DFT results

According to r2SCAN, rhombohedral MnGa (#166) has a N_3d(EF) of Mn in states/(eV·Mn atom) of 0.72, a N_4s(EF) of Ga in states/(eV·Ga atom) of 0.040 and a N_4p(EF) of Ga in states/(eV·Ga atom) of 0.24.
According to r2SCAN, orthorhombic Sr2ZnAl (#38) has a N_4d(EF) of Sr in states/(eV·Sr atom) of 0.79, a N_3d(EF) of Zn in states/(eV·Zn atom) of 0.009 and a N_3p(EF) of Al in states/(eV·Al atom) of 0.67.
At the r2SCAN level, orthorhombic Y4CSe3 (#65) shows a N_4d(EF) of Y in states/(eV·Y atom) of 0.49, a N_2p(EF) of C in states/(eV·C atom) of 0.068 and a N_4p(EF) of Se in states/(eV·Se atom) of 0.063.
At the r2SCAN level, orthorhombic Ni2Ge (#59) shows a N_3d(EF) of Ni in states/(eV·Ni atom) of 0.39, a N_4s(EF) of Ge in states/(eV·Ge atom) of 0.049 and a N_4p(EF) of Ge in states/(eV·Ge atom) of 0.18.
At the r2SCAN level, TaRu3 (P63/mmc) shows a N_5d(EF) of Ta in states/(eV·Ta atom) of 0.68 and a N_4d(EF) of Ru in states/(eV·Ru atom) of 1.24.
According to r2SCAN, tetragonal Ca2Zn3InAl4 (#115) has a N_3d(EF) of Ca in states/(eV·Ca atom) of 0.30, a N_3d(EF) of Zn in states/(eV·Zn atom) of 0.011, a N_5s(EF) of In in states/(eV·In atom) of 0.025, a N_5p(EF) of In in states/(eV·In atom) of 0.20 and a N_3p(EF) of Al in states/(eV·Al atom) of 0.36.
At the r2SCAN level, tetragonal Pd2CuGa (#123) shows a N_4d(EF) of Pd in states/(eV·Pd atom) of 0.095, a N_3d(EF) of Cu in states/(eV·Cu atom) of 0.055, a N_4s(EF) of Ga in states/(eV·Ga atom) of 0.089 and a N_4p(EF) of Ga in states/(eV·Ga atom) of 0.19.
At the r2SCAN level, tetragonal Ca2PtSi2 (#127) shows a N_3d(EF) of Ca in states/(eV·Ca atom) of 0.51, a N_5d(EF) of Pt in states/(eV·Pt atom) of 0.16 and a N_3p(EF) of Si in states/(eV·Si atom) of 0.14.
According to r2SCAN, hexagonal Mg3Ag5Sn (#193) has a N_4d(EF) of Ag in states/(eV·Ag atom) of 0.028, a N_5s(EF) of Sn in states/(eV·Sn atom) of 0.082 and a N_5p(EF) of Sn in states/(eV·Sn atom) of 0.27.
According to r2SCAN, orthorhombic Ti4RhCu (#65) has a N_3d(EF) of Ti in states/(eV·Ti atom) of 0.46, a N_4d(EF) of Rh in states/(eV·Rh atom) of 0.29 and a N_3d(EF) of Cu in states/(eV·Cu atom) of 0.082.
At the r2SCAN level, hexagonal Mn2Cu3Ge (#194) shows a N_3d(EF) of Mn in states/(eV·Mn atom) of 0.41, a N_3d(EF) of Cu in states/(eV·Cu atom) of 0.087, a N_4s(EF) of Ge in states/(eV·Ge atom) of 0.020 and a N_4p(EF) of Ge in states/(eV·Ge atom) of 0.31.
At the r2SCAN level, hexagonal Nd5Ge3C (#193) shows a N_5d(EF) of Nd in states/(eV·Nd atom) of 0.85, a N_4s(EF) of Ge in states/(eV·Ge atom) of 0.007, a N_4p(EF) of Ge in states/(eV·Ge atom) of 0.95 and a N_2p(EF) of C in states/(eV·C atom) of 0.95.
According to r2SCAN, NiPdZnGa (P4mm) has a N_3d(EF) of Ni in states/(eV·Ni atom) of 0.59, a N_4d(EF) of Pd in states/(eV·Pd atom) of 0.27, a N_3d(EF) of Zn in states/(eV·Zn atom) of 0.009, a N_4s(EF) of Ga in states/(eV·Ga atom) of 0.064 and a N_4p(EF) of Ga in states/(eV·Ga atom) of 0.31.
At the r2SCAN level, monoclinic ordered MgGa0.5Al0.5 (#11) shows a N_4s(EF) of Ga in states/(eV·Ga atom) of 0.032, a N_4p(EF) of Ga in states/(eV·Ga atom) of 0.43 and a N_3p(EF) of Al in states/(eV·Al atom) of 0.45.
According to r2SCAN, Ti5Mn2Ga (I4/mmm) has a N_3d(EF) of Ti in states/(eV·Ti atom) of 0.59, a N_3d(EF) of Mn in states/(eV·Mn atom) of 0.73, a N_4s(EF) of Ga in states/(eV·Ga atom) of 0.033 and a N_4p(EF) of Ga in states/(eV·Ga atom) of 0.16.
At the r2SCAN level, monoclinic Sr2PtZnN (#11) shows a N_4d(EF) of Sr in states/(eV·Sr atom) of 0.31, a N_5d(EF) of Pt in states/(eV·Pt atom) of 0.12, a N_3d(EF) of Zn in states/(eV·Zn atom) of 0.024 and a N_2p(EF) of N in states/(eV·N atom) of 0.30.
At the r2SCAN level, Sc4Ru2Zn (R-3m) shows a N_3d(EF) of Sc in states/(eV·Sc atom) of 0.75, a N_4d(EF) of Ru in states/(eV·Ru atom) of 0.33 and a N_3d(EF) of Zn in states/(eV·Zn atom) of 0.006.
At the r2SCAN level, monoclinic Y2Nb3Si4 (#14) shows a N_4d(EF) of Y in states/(eV·Y atom) of 0.49, a N_4d(EF) of Nb in states/(eV·Nb atom) of 0.83 and a N_3p(EF) of Si in states/(eV·Si atom) of 0.12.
According to r2SCAN, L12 Pd3Pt has a N_4d(EF) of Pd in states/(eV·Pd atom) of 1.25 and a N_5d(EF) of Pt in states/(eV·Pt atom) of 1.36.
At the r2SCAN+U level, monoclinic Sr4AmTi5O15 (#12) shows a N_4d(EF) of Sr in states/(eV·Sr atom) of 0.015, a N_6d(EF) of Am in states/(eV·Am atom) of 0.025, a N_5f(EF) of Am in states/(eV·Am atom) of 2.13, a N_3d(EF) of Ti in states/(eV·Ti atom) of 0.39 and a N_2p(EF) of O in states/(eV·O atom) of 0.012.
According to r2SCAN, tetragonal Hf2Pt3Ag (#99) has a N_5d(EF) of Hf in states/(eV·Hf atom) of 0.38, a N_5d(EF) of Pt in states/(eV·Pt atom) of 0.11 and a N_4d(EF) of Ag in states/(eV·Ag atom) of 0.014.
According to r2SCAN, La11Rh4Ag9 (Cmmm) has a N_5d(EF) of La in states/(eV·La atom) of 1.22, a N_4f(EF) of La in states/(eV·La atom) of 0.12, a N_4d(EF) of Rh in states/(eV·Rh atom) of 0.27 and a N_4d(EF) of Ag in states/(eV·Ag atom) of 0.065.
At the r2SCAN level, orthorhombic RuAu5Zn6 (#65) shows a N_4d(EF) of Ru in states/(eV·Ru atom) of 1.18, a N_5d(EF) of Au in states/(eV·Au atom) of 0.087 and a N_3d(EF) of Zn in states/(eV·Zn atom) of 0.007.
At the r2SCAN level, tetragonal MnPt6Sn (#123) shows a N_3d(EF) of Mn in states/(eV·Mn atom) of 0.24, a N_5d(EF) of Pt in states/(eV·Pt atom) of 0.78, a N_5s(EF) of Sn in states/(eV·Sn atom) of 0.13 and a N_5p(EF) of Sn in states/(eV·Sn atom) of 0.14.